DFT results

CrIr3 [Pm-3m], (311) surface, 6.8 Å film / rMS-RPBEl / net magnetic moment μ: 0.55 μ_B/atom
MgRhCuSn [F4̄3m, cubic], In-for-Sn substitution, 25% In / SCAN (remark: doubtful: the cell isn't fully relaxed) / electronic DOS in a window of about ±0.4 eV centered on the Fermi energy: 0.370 states/eV per atom
MoSi2-type Au₂Al (100) [I4/mmm, tetragonal], 11.7 Å film / DFT-LDA / work function φ: 4.86 eV
Ag12InSn3 [P4/mmm], neutral Ag vacancy (site 3 of 5), 32-atom cell / r2SCAN meta-GGA / mean radial displacement of the defect's first coordination shell (positive outward): -0.028 angstrom / largest host-atom relaxation distance: 0.053 angstrom
Na₃HoCl₆ [P2₁/c, monoclinic] / PBEsol+SOC / net magnetic moment μ: 0.39 μ_B/atom
FeB-type LaSi (001), 9.0 Å film / r2SCAN meta-GGA / surface energy γ: 1.16 J/m²
TaNb₂Al (110) [P4/mmm, tetragonal], 11.9 Å film / r2SCAN meta-GGA / electronic DOS in a window of about ±0.2 eV centered on the Fermi energy: 0.821 states/eV per atom
Ba₂Ir₃O₉ [I23, cubic], Co-for-Ir substitution, 1 in 6 / HSE06 hybrid DFT (remark: doubtful: the cells may be in different spin or electronic states, so their differences needn't come from the stated change) / energy of substitution: -1.84 eV
NbPtS2Se2 [Pm], sheet, 5 layers / HSEsol / electronic DOS in a window of about ±0.2 eV centered on the Fermi energy: 0.391 states/eV per atom
La₃CoAl₃Sn₂ (101̄0) [P6̄2m, hexagonal], 12.8 Å film / vdW-DF-C09 / electronic DOS in a window of about ±0.2 eV centered on the Fermi energy: 0.687 states/eV per atom
Al₂S₂Se [C2/m, monoclinic], 2D sheet, 2 layers / rVV10 / cleaving energy: 0.31 J/m²
Y₂CoAl [P4/mmm, tetragonal], Zn-for-Al substitution, 1 in 8 / HSE06 hybrid DFT / electronic DOS in a window of about ±0.4 eV centered on the Fermi energy: 0.416 states/eV per atom / electron spin polarization in an energy window around E_F: 18.44 % / maximum local spin moment: 1.782 Bohr magnetons
SrAu5Zn [I-4m2], (100) surface, 7.1 Å film / HSE06 hybrid DFT (remark: doubtful) / electronic DOS in a window of about ±0.2 eV centered on the Fermi energy: 0.201 states/eV per atom
A15 V₃Co / HSEsol / electronic DOS in a window of about ±0.4 eV centered on the Fermi energy: 0.533 states/eV per atom
Si₂C (110) [I4₁/amd, tetragonal], 4.6 Å film / BLYP (remark: doubtful: the gap is so narrow that the bands may be crossed or inverted) / calculated E_gap: 0.03 eV
Gd2SCl4 [C2/c], (001) surface, 6.8 Å film / r2SCAN meta-GGA / surface energy γ: 0.62 J/m²
SrScCuTe₃ (010) [P2₁/m, monoclinic], 10.5 Å film / MS1 / electron affinity (EA): 3.79 eV
ZrMnZn₄ [F4̄3m, cubic], neutral Mn antisite on the Zn site, 24-atom cell, from the pure elements / DFT (PBEsol) / formation energy: 0.51 eV
V3W5 [P4/mmm] / HSE06 hybrid DFT / calculated E_gap: 0.00 eV
CV2 [Pbcn], (001) surface, 5.0 Å film / DFT (PBEsol) / calculated E_gap: 0.00 eV [experiment: bulk VC0.5 (alloy, orthorhombic, Pbcn): band gap 0 eV (a metal, no gap)]
CrFe₂Rh₃ (010) [Cmmm, orthorhombic], 5.6 Å film / r2SCAN meta-GGA (remark: doubtful) / work function φ: 4.78 eV
Cs₂InBiI₆ (101̄0) [R3̄, rhombohedral], 7.7 Å film / r²SCAN+D3(BJ) / ionisation energy: 5.67 eV
HfNb₅C₄ [P1̄, triclinic], neutral native Nb interstitial, 30-atom cell, from the pure elements / rev-vdW-DF2 (remark: doubtful: it includes the strain energy of another functional's geometry) / formation energy: 4.89 eV
KAg₃CdC₆N₆ [P312, trigonal], neutral N monovacancy, 34-atom cell, from the pure elements / DFT (PBEsol) / formation energy: 5.58 eV
ordered Sn₀.₄Ge₀.₂Si₀.₄ [C2/m, monoclinic], Sb-for-Ge substitution, 1 in 6 / rev-vdW-DF2 (remark: doubtful: it includes the strain energy of another functional's geometry) / energy of substitution: 0.76 eV
FeRhCoGa (110) [F4̄3m, cubic], 8.2 Å film / r2SCAN meta-GGA / work function φ: 4.70 eV
BeZn₇Te₈ [Amm2, orthorhombic], Cd-for-Zn substitution (site 2 of 4), 1 in 14 / HSE06 hybrid DFT / calculated max. energy gap near E_F: 2.322 eV / calculated HOMO-LUMO gap: 2.322 eV
Sc6RhAs2 [P-62m] / HSE06 hybrid DFT / electronic DOS in a window of about ±0.2 eV centered on the Fermi energy: 0.825 states/eV per atom
Pd₇In₃ [C2/m, monoclinic] / MGGAC / electronic DOS in a window of about ±0.2 eV centered on the Fermi energy: 0.278 states/eV per atom
Mo4SSe3Te4 [P1], neutral Se-on-Mo antisite (next to 2 S, 2 Se and 2 Te), 24-atom cell, from the pure elements / rVV10 (remark: doubtful: it relaxed to a cell whose proportions differ from the given one's by over 8%) / formation energy: 3.86 eV
In2PAs [P3m1], neutral In vacancy, 36-atom cell, from the pure elements / MACE-MPA-0 (machine-learned potential) / formation energy: 1.14 eV
Pd₈AuIn₂ (110) [C2/m, monoclinic], 7.7 Å film / vdW-DF-cx / electronic DOS in a window of about ±0.2 eV centered on the Fermi energy: 0.579 states/eV per atom